Computed values

With RPBE, we obtain for the V vacancy on Si-terminated C40 VSi2(10-12) (ideal cut, lowest-energy termination) (remark: the same calculation in r2SCAN missed its lab check on pure metals' adatoms; its lowest form is Si vacancy plus Si on V's site; a lower path may exist; uses lower magnetic states in which it wasn't relaxed; this ideal face wouldn't be stable in equilibrium) a saddle-point energy relative to the unreconstructed defect (across [010]) of 2.87 eV.